Calculated properties

NaCrO$_{2}$ (space group C2/m, monoclinic); mBJ; calculated band gap 3.61 eV
AuAg$_{2}$In (space group P-6m2, hexagonal); DFT-PBE; calculated band gap 0.00 eV
Fe$_{5}$Ni$_{3}$ (space group Im-3m, cubic); DFT-PBE; calculated band gap 0.00 eV
InAu$_{7}$O$_{4}$ (space group C2/m, monoclinic); HSE03; calculated band gap 1.08 eV
MnFePt6 (space group P4/mmm), on the lattice of MnFeNi6; DFT-PBE; calculated band gap 0.00 eV
rock-salt NaBr (space group Fm-3m); HSE06+D3(BJ); calculated band gap 5.29 eV; vs experiment: band gap 7.5 eV (NaCl structure, approximate value)
Ti$_{4}$MoC$_{5}$ (space group R-3m, rhombohedral); rev-vdW-DF2; calculated band gap 0.00 eV
GeBi$_{4}$Te$_{7}$ (space group P-3m1, trigonal); GW (G₀W₀@PBE); calculated band gap 0.62 eV; vs experiment: band gap 0.21 eV (electrical resistivity)